Computed values

tetragonal PdNiGe (P4/nmm, No. 129), biaxially strained by -1.5% in the (001) plane by DFT-PBE -> atomic volume 13.7 Å^3/atom
WMo7N8 (P-6m2), -2% uniaxial strain along [1-100] by MACE-MPA-0 (machine-learned potential) -> atomic volume 9.8 Å^3/atom